Computed values

According to r2SCAN meta-GGA, RaGa2S4 (Cccm) has a heat of formation of -1.38 eV/atom.